Si(111) with an on-top H monolayer (one per top Si) plus an additional 2.6 HCl per nm², recoil ejection of Cl from the surface, kick along the outward normal to the Cl atom, which has 1 Cl-Si bond to the surface and is outermost, 1.15 nm² cell at 0 K, one trajectory after a recoil of 3.997 eV by r2SCAN molecular dynamics => greatest force pulling the Cl back 2.47 eV/Å, rise of the Cl at the greatest force 1.52 Å, angle of its flight from the normal (as the Cl3Si comes clear) 51 degrees, kinetic energy of its lateral motion (as the Cl3Si comes clear) 0.11 eV, kinetic energy of its rotation and vibration (as the Cl3Si comes clear) 0.50 eV, kinetic energy of the slab (as the Cl3Si comes clear) 0.30 eV
Si0.5Ge0.5(100)-2×1 passivated with one chlorine atom per dimer atom, recoil ejection of Cl from the surface, kick along the outward normal to the Cl atom, which has 1 Cl-Ge bond to the surface and is outermost, 1.22 nm² cell at 0 K, one trajectory after a recoil of 4.012 eV by r2SCAN molecular dynamics => greatest force pulling the Cl back 2.34 eV/Å, rise of the Cl at the greatest force 0.58 Å, angle of its flight from the normal (as the Cl comes clear) 20 degrees, kinetic energy of its lateral motion (as the Cl comes clear) 0.05 eV, kinetic energy of the slab (as the Cl comes clear) 0.15 eV, largest displacement in the slab (as the Cl comes clear) 0.41 Å